orthorhombic intermetallic Sc4Al3Sn (Pmm2, orthorhombic)
functional: r2SCAN
Drude plasma frequency: 3.01 eV
RMS Fermi velocity: 3.04 ×10⁵ m/s
λ × ρ_0: 17.5 ×10⁻¹⁶ Ω m²
ω_p,min: 2.37 eV
highest plasma frequency ω_p in any direction: 3.82 eV
resistivity–mean free path product along the best axis: 11.0 ×10⁻¹⁶ Ω m²

Ca3MgPd3 (Cmcm)
functional: r2SCAN
Drude plasma frequency: 3.71 eV
RMS Fermi velocity: 5.79 ×10⁵ m/s
λ × ρ_0: 21.6 ×10⁻¹⁶ Ω m²
ω_p,min: 3.54 eV
highest plasma frequency ω_p in any direction: 3.97 eV
resistivity–mean free path product along the best axis: 19.8 ×10⁻¹⁶ Ω m²

hexagonal intermetallic Sc3Rh2PdSn3 (P-62m, hexagonal)
functional: r2SCAN
ΔE_f: -0.9 eV/atom

monoclinic sodium barium cerium bromide Na2BaCeBr8 (P2/m, monoclinic)
functional: r²SCAN+rVV10
ΔE_f: -1.9 eV/atom

triclinic C18H20Cl6N2O2Pt (P-1, triclinic)
functional: r²SCAN+rVV10
E(VB) − E(VB−1): 0.00 eV

orthorhombic intermetallic LaCoNi4 (Cmmm, orthorhombic)
functional: r2SCAN
Co NQCC (absolute value): 52.2 MHz
frequency of the uppermost Co NQR line: 11.0 MHz

monoclinic KCsSiSeS2 (C2/m, monoclinic)
functional: r²SCAN+rVV10 shifted to the HSE06 gap
refractive index for 589 nm light polarised parallel to the b-axis: 1.92
refractive index at 589 nm for light polarized almost perpendicular to the bc plane: 2.03
n (λ = 589 nm, E at 5° to c): 2.08

monoclinic LiNaTeS3 (P2_1/m, monoclinic)
functional: r2SCAN
Na-site V_zz: -0.33 ×10²¹ V/m²
η of the EFG at Na: 0.03
Na NQCC (absolute value): 0.832 MHz
frequency of the uppermost Na NQR line: 0.416 MHz
Li-site V_zz: 0.067 ×10²¹ V/m²
η of the EFG at Li: 0.46